Compound  Space group  Case  Method  Result
Ru2Si  P-62m  -  AM05  volume 13.2 Å³ per atom
TaP (tantalum phosphide)  No. 109  under biaxial strain of -0.8% in the (001) plane  r2SCAN+SOC  volume 15.6 Å³ per atom
Rb2ZnGeSe4  I-42m  -2% biaxial strain in the (100) plane  DD-RSH-CAM  calculated smallest direct gap 3.722 eV
alpha-Bi2SeO5  Aem2  -0.8% uniaxial strain along [001]  HSE12+SOC  calculated smallest direct gap 4.121 eV